Simulation summary

compound & space group & system & theory & remark & result \\
\hline
VNb$_2$CN$_2$ & P$\bar{6}$m2, no. 187 & - & MACE-MPA-0 (machine-learned potential) & - & atomic volume 10.4 Å³/atom \\
Ag$_2$PdSn & P4/nmm, no. 129 & - & PET-OMat-S (machine-learned potential) & - & softest optical mode frequency at q = 0 (negative if unstable) 51.39 cm^-1 \\
ZrTa$_3$Si$_4$ & Pmm2, no. 25 & - & LDA & doubtful: it includes the strain energy of another functional's geometry & heat of formation -0.34 eV per atom \\
Ca$_2$AlTaO$_6$ & P4/mmm, no. 123 & - & PBE & - & ρ$_{calc}$ 5.415 g/cc; ⟨d$_{NN}$⟩ 2.050 Å; a-axis lattice constant 3.896 Å; cell parameter along the c axis 7.760 Å; average distance from the Al site to its 6 nearest neighbors 1.936 Å \\
cubic BaTiO3 & Pm-3m & - & WC & doubtful & directionally averaged hole effective mass (harmonic mean) 1.151 m0 \\
LaYSb$_2$ & P4/mmm, no. 123 & - & PET-MAD-S 1.6 (machine-learned potential) & - & elastic stiffness constant C$_{44}$ 20.34 GPa; isotropic Poisson ratio (VRH) 0.265; longitudinal sound velocity v$_l$ (polycrystalline) 4.038 km/s; isotropic aggregate V$_S$ 2.282 km/s; Debye temperature (elastic) 236.4 K \\
CaZrFe$_4$ & F$\bar{4}$3m, no. 216 & - & PBEsol & - & total magnetic moment per atom 0.91 Bohr magnetons per atom \\
Ba2HfO4 & I4/mmm & - & CHGNet 0.3.0 (machine-learned potential) & - & bulk modulus B$_0$ 103 GPa \\
Ni2NF & P-4m2 & - & PBEsol & - & heat of formation -0.42 eV per atom \\
Hg$_4$SeTe$_3$ & P3m1, no. 156 & - & Stillinger-Weber (force field) & - & atomic volume 32.2 Å³/atom \\
LiZnF3 & Pnma & - & PBEsol & - & bulk modulus B$_0$ 81 GPa \\
Sn$_2$SSe$_3$ & P3m1, no. 156 & at a pressure of 1.5 GPa & SevenNet-0+D3(BJ) (machine-learned potential) & - & atomic volume 23.2 Å³/atom \\
MgHfO$_3$ & I4/mcm, no. 140 & - & SevenNet-0 (machine-learned potential) & - & softest optical mode frequency at q = 0 (negative if unstable) -280.8 cm^-1 \\
YAl$_4$N$_5$ & R$\bar{3}$m, no. 166 & +2% biaxial strain parallel to (10$\bar{1}$0) & rev-vdW-DF2 & - & calculated E$_g$ (direct) 1.236 eV \\
LiAlS$_2$ & P3m1, no. 156 & +3% biaxial strain parallel to (0001), zero out-of-plane strain & PBEsol & - & ⟨d$_{NN}$⟩ 2.256 Å; minimum first-shell distance around S 2.139 Å; longest S bond length in the first coordination shell 2.657 Å \\
TiTaW$_2$Mo$_4$ & P4/mmm, no. 123 & +2.25% biaxial strain parallel to (001) & PBEsol & - & atomic volume 16.1 Å³/atom \\